Calculated properties

[DFT-PBE] Cu2SSe (R3m): calculated Eg = 0.00 eV